First-principles data

1. CsRu(SO4)2 (R-3), 99Ru Mössbauer spectrum: r²SCAN δ(Ru) relative to metallic Ru -0.73 mm/s, eQV_zz(Ru) 1.37 mm/s, principal component of the electric field gradient at the ruthenium site 17.6 ×10²¹ V/m², EFG asymmetry (Ru) 0.00
2. ScMgZrRu (P4mm, tetragonal), 99Ru Mössbauer spectroscopy: r²SCAN δ(Ru) relative to metallic Ru -0.01 mm/s, eQV_zz(Ru) 0.07 mm/s, principal component of the electric field gradient at the ruthenium site 0.88 ×10²¹ V/m², EFG asymmetry (Ru) 0.00
3. Zr5Co4Ru (P4/mmm, tetragonal), 99Ru Mössbauer spectroscopy: r²SCAN δ(Ru) relative to metallic Ru 0.01 mm/s, eQV_zz(Ru) 0.04 mm/s, principal component of the electric field gradient at the ruthenium site 0.54 ×10²¹ V/m², EFG asymmetry (Ru) 0.00
4. Sr2RuN3 (C2/c, monoclinic), 99Ru Mössbauer spectroscopy: r²SCAN δ(Ru) relative to metallic Ru 0.19 mm/s, eQV_zz(Ru) 0.73 mm/s, principal component of the electric field gradient at the ruthenium site 9.44 ×10²¹ V/m², EFG asymmetry (Ru) 0.70
5. YNiRuSi2 (I-4m2, tetragonal), 99Ru Mössbauer spectroscopy: r²SCAN δ(Ru) relative to metallic Ru -0.23 mm/s, eQV_zz(Ru) -0.30 mm/s, principal component of the electric field gradient at the ruthenium site -3.84 ×10²¹ V/m², EFG asymmetry (Ru) 0.00
6. GdRuGe (Pnma, orthorhombic), 99Ru Mössbauer spectroscopy: r²SCAN δ(Ru) relative to metallic Ru -0.37 mm/s, eQV_zz(Ru) 0.52 mm/s, principal component of the electric field gradient at the ruthenium site 6.72 ×10²¹ V/m², EFG asymmetry (Ru) 0.25
7. RuCuZnGa (Pmmm, orthorhombic), 99Ru Mössbauer spectroscopy: r²SCAN δ(Ru) relative to metallic Ru -0.62 mm/s, eQV_zz(Ru) -0.18 mm/s, principal component of the electric field gradient at the ruthenium site -2.28 ×10²¹ V/m², EFG asymmetry (Ru) 0.14
8. Zr2MoRu (P4/mmm, tetragonal), 99Ru Mössbauer spectroscopy: r²SCAN δ(Ru) relative to metallic Ru -0.07 mm/s, eQV_zz(Ru) -0.26 mm/s, principal component of the electric field gradient at the ruthenium site -3.37 ×10²¹ V/m², EFG asymmetry (Ru) 0.00
9. SrRuF5 (C2/c), 99Ru Mössbauer spectrum: r²SCAN δ(Ru) relative to metallic Ru -0.79 mm/s, eQV_zz(Ru) -1.29 mm/s, principal component of the electric field gradient at the ruthenium site -16.6 ×10²¹ V/m², EFG asymmetry (Ru) 0.68
10. V2MoRu (P4/mmm, tetragonal), 99Ru Mössbauer spectroscopy: r²SCAN δ(Ru) relative to metallic Ru 0.13 mm/s, eQV_zz(Ru) 0.49 mm/s, principal component of the electric field gradient at the ruthenium site 6.28 ×10²¹ V/m², EFG asymmetry (Ru) 0.00
11. YbRuB4 (Pbam), 99Ru Mössbauer spectrum: r²SCAN δ(Ru) relative to metallic Ru -0.18 mm/s, eQV_zz(Ru) 0.31 mm/s, principal component of the electric field gradient at the ruthenium site 4.00 ×10²¹ V/m², EFG asymmetry (Ru) 0.31
12. YRuRhSi2 (I-4m2, tetragonal), 99Ru Mössbauer spectroscopy: r²SCAN δ(Ru) relative to metallic Ru -0.30 mm/s, eQV_zz(Ru) 0.07 mm/s, principal component of the electric field gradient at the ruthenium site 0.94 ×10²¹ V/m², EFG asymmetry (Ru) 0.00
13. Ba2ZnRuO6 (Fm-3m, cubic), 99Ru Mössbauer spectroscopy: r²SCAN δ(Ru) relative to metallic Ru 0.23 mm/s, eQV_zz(Ru) 0.00 mm/s
14. RbCeRuH6 (F-43m, cubic), 99Ru Mössbauer spectroscopy: r²SCAN δ(Ru) relative to metallic Ru -0.15 mm/s, eQV_zz(Ru) 0.00 mm/s
15. Y4Ni2Ru (C2/m, monoclinic), 99Ru Mössbauer spectroscopy: r²SCAN δ(Ru) relative to metallic Ru 0.23 mm/s, eQV_zz(Ru) -0.61 mm/s, principal component of the electric field gradient at the ruthenium site -7.91 ×10²¹ V/m², EFG asymmetry (Ru) 0.82
16. MgNbRu2 (Fm-3m, cubic), 99Ru Mössbauer spectroscopy: r²SCAN δ(Ru) relative to metallic Ru -0.16 mm/s, eQV_zz(Ru) 0.00 mm/s